Compound; Space group; System; Method; Remark; Surface energy [J/m²]
In3GaAlP5; Imm2; (010) surface, 6.0 Å film; rev-vdW-DF2; doubtful: it includes the strain energy of another functional's geometry; 0.88
rock-salt PbTe; Fm-3m; (001) surface, 13.1 Å film; DFT (LDA); doubtful: it includes the strain energy of another functional's geometry; 0.26
(100) PdCo3 surface; Imm2, no. 44; 5.1 Å film; DFT-PBE; doubtful: it includes the strain energy of another functional's geometry; 2.32
(001) Al5Ni surface; P2/m, no. 10; 19.4 Å film; PET-OMat-S (machine-learned potential); doubtful: the cells may differ in a second way, such as a distortion that only some of them made, so their differences needn't come from the stated change; 0.69